DFT results

r2SCAN on r2SCAN+rVV10 geometries gives a C atom (in C4H10AlO; bonded to H, O and 2 C) of reacted AlMe2(OiPr) (split into C4H10AlO (on Si) and CH3 (on Si)) on pristine p(2×2)-reconstructed Si(100) with buckled dimers (areal coverage of 0.85 per square nanometer) (remark: other products may be lower) a ground-state q_Bader(C) of 0.38 e.
CCSD(T)//ωB97X-D3(BJ) gives Cl⁻ production by DEA to gas-phase HfCl3(NH3) with HfCl2(NH3) as the neutral fragment (remark: not checked against measurements) a thermochemical threshold Eth(0 K) of 1.80 eV.
LAK on r2SCAN geometries gives an O atom (bonded to 2 Ga and 2 Zn; 3.59 Å from the defect) at an O vacancy holding one H (charge -1; as H on metal; the missing O was bonded to 2 In and 2 Ga; nearest metals In at 2.0 Å, In at 2.3 Å, Ga at 2.3 Å, Ga at 2.3 Å and In at 2.9 Å) in amorphous indium gallium zinc oxide with an atomic ratio of In:Ga:Zn = 3:2:1 (remark: such values missed their lab check; a learned potential made the glass; it may ionize in a larger cell; metals trap two of the electrons, and in HSE06 such forms are almost never as stable as charge +1) a ¹⁷O quadrupole coupling C_Q (eQV_zz/h) of 2.27 MHz.
CCSD(T)//ωB97X-D3(BJ) gives the gas-phase dissociation Si(vinyl)F3 → SiF3 + C2H3 (remark: not checked against measurements) a dissociation energy at 0 K of 4.64 eV.